Simulation summary

We ran HSE on Ir5CuAl4(110) (space group No. 123) (4.2 Å film) and found that its density of states within about 0.2 eV of the Fermi level is 0.429 states/eV per atom.